Calculated properties

| formula | space group | method | remark | DOS at E_F [states/eV per atom] |
|---|---|---|---|---|
| Ga2 N1 Sb1 | P3m1 | LDA | doubtful | 0.384 |